FeCu₈ (I4/mmm, No. 139), (001)-oriented surface, film thickness 7.1 Å / HSE06 (remark: not the ground state) / calculated bandgap energy 0.00 eV
MoSeTe (Imm2, No. 44) / HSE06 / calculated bandgap energy 1.21 eV
Pb₇S₅Se₂ (P1̄, No. 2), (100)-oriented surface, film thickness 8.2 Å / HISS / calculated bandgap energy 1.88 eV
Ga₃N₂P (P3m1, No. 156) / v2-sregTM / calculated bandgap energy 0.00 eV
L21 YAg₂In, (110)-oriented surface, film thickness 9.7 Å / r2SCAN / calculated bandgap energy 0.00 eV
GaB2N3 (Amm2) / HSE06 / calculated bandgap energy 4.48 eV
SmCo₂Ge₂ (I4/mmm, No. 139) / HSE06 / calculated bandgap energy 0.00 eV
cubic Rb₃Bi, (110)-oriented surface, film thickness 9.5 Å / HISS+SOC / calculated bandgap energy 0.00 eV
LaPtPdAl₂ (P4/nmm, No. 129), (100)-oriented surface, film thickness 4.4 Å / HSE12s / calculated bandgap energy 0.00 eV
Zr₂PtGe (P2₁/m, No. 11), (010)-oriented surface, film thickness 3.9 Å / HISS+SOC / calculated bandgap energy 0.00 eV
Sr₂HfPbO₆ (P2₁/c, No. 14), (010)-oriented surface, film thickness 5.9 Å / HISS / calculated bandgap energy 4.06 eV
CuAl₅, thin film exposing the (110) face, roughly 9 Å in thickness, corresponding to a {111} face of the cubic parent / PBEsol / calculated bandgap energy 0.00 eV
Ta₂NiAl₃ (R3̄m, No. 166) / HSE06 / calculated bandgap energy 0.00 eV
Mg2Al2S2Se3 (P-3m1), sheet, 1 layer / HISS / calculated bandgap energy 2.85 eV
ordered Ta₀.₂Nb₀.₈Mn (P4/mmm, No. 123), (110)-oriented surface, film thickness 8.6 Å / PBEsol / calculated bandgap energy 0.00 eV
ScSbSe₂Te (Cm, No. 8), freestanding sheet, 1 ML / HSE06+D3 / calculated bandgap energy 1.51 eV
SrNiF₆ (R3̄m, No. 166), (112̄0)-oriented surface, film thickness 7.1 Å / PBEsol / calculated bandgap energy 1.39 eV
SnBiSe (P3m1, No. 156), freestanding sheet, 2-layer / HSE06 / calculated bandgap energy 0.00 eV
Ti₆C₂N (P4₂/mnm, No. 136), (101)-oriented surface, film thickness 8.7 Å / HSE06 / calculated bandgap energy 0.00 eV
Co₄Pt₃ (I4/mmm, No. 139), (001)-oriented surface, film thickness 12.5 Å / r2SCAN+rVV10 / calculated bandgap energy 0.00 eV
PdAg₃ (Pmmn, No. 59), (100)-oriented surface, film thickness 11.6 Å / HSE06 / calculated bandgap energy 0.00 eV
Cd2Hg2STe3 (R3m), (11-20) surface, 11.2 Å film / LDA / calculated bandgap energy 0.56 eV
ScSbSe, (110) film, about 11 Å thick (on the ordered crystal's own axes) / r2SCAN / calculated bandgap energy 0.00 eV
ordered ScSe₀.₈S₀.₂ (I4/m, No. 87), (110)-oriented surface, film thickness 12.0 Å / rMS-RPBEl / calculated bandgap energy 0.00 eV
CaMgYZn, thin film exposing the (110) face, t ≈ 10 Å, outermost Ca atoms replaced with Sc / HSE06 / calculated bandgap energy 0.00 eV
CuAuSn (F4̄3m, No. 216), (110)-oriented surface, film thickness 6.4 Å / HSEsol / calculated bandgap energy 0.00 eV
Hf₂Ru (P4/mmm, No. 123), (101)-oriented surface, film thickness 12.3 Å / r2SCAN / calculated bandgap energy 0.00 eV
LiMoOsAl (F4̄3m, No. 216), (110)-oriented surface, film thickness 10.6 Å / MS-PBEl / calculated bandgap energy 0.00 eV
ordered GaSe₀.₂₅S₀.₇₅ (C2/m, No. 12) / rVV10 / calculated bandgap energy 0.81 eV
Ti₂PdSi₂ (P4/mbm, No. 127), (100)-oriented surface, film thickness 6.2 Å / optB88-vdW / calculated bandgap energy 0.00 eV
AlGaP₂Te₄Se₄ (P1, No. 1) / evGW@r2SCAN / calculated bandgap energy 1.90 eV
La₆C₂N (C2/m, No. 12), (010)-oriented surface, film thickness 3.6 Å / MVS / calculated bandgap energy 0.00 eV